First-principles data

We ran r²SCAN+rVV10 on a tetragonal MnIr(110)/hexagonal Mg3BN3(10-10) junction and found that its closest atomic contact across the interface is 1.97 angstrom and its interface dipole Δ is 1.73 eV.

When a cubic NbO(100)/hexagonal BN(0001) junction is calculated with r²SCAN+rVV10, the closest atomic contact across the interface is 2.34 angstrom and the interface dipole Δ is 0.19 eV.

We ran r²SCAN+rVV10 on a β-Ta2N(10-10)/rhombohedral KYS2(10-14) junction and found that its closest atomic contact across the interface is 2.32 angstrom and its interface dipole Δ is 1.44 eV.

When a tetragonal Ti5Te4(110)/wolframite InNbO4(010) junction is calculated with r²SCAN+rVV10, the closest atomic contact across the interface is 1.99 angstrom and the interface dipole Δ is -0.17 eV.

We ran r²SCAN+rVV10 on a cubic NbC(100)/perovskite GdScO3(001) junction and found that its closest atomic contact across the interface is 2.04 angstrom and its interface dipole Δ is 0.65 eV.

We ran r²SCAN+rVV10 on a rhombohedral LaCuO3(01-12)/tetragonal BaTiO3(110) junction and found that its closest atomic contact across the interface is 1.90 angstrom and its interface dipole Δ is -2.82 eV.

When Pm-3m TmTl(111) on Fm-3m BaS(100) is calculated with r²SCAN+rVV10, the closest atomic contact across the interface is 2.67 angstrom and the interface dipole Δ is 1.07 eV.

When a C15 PrMg2(100)/β-BaCu4S3(021) junction is calculated with r²SCAN+rVV10, the closest atomic contact across the interface is 2.44 angstrom and the interface dipole Δ is -0.95 eV.